Calculated properties

Crystal  Symmetry  Functional  Remark  Mixing energy relative to In$_{2}$Al$_{6}$As$_{6}$BiSb and Ga$_{2}$Al$_{6}$As$_{6}$BiSb in the Cm structure [meV/atom]
InGaAl6As6BiSb  Cm  OFR2  doubtful: it includes the strain energy of another functional's geometry  -0.885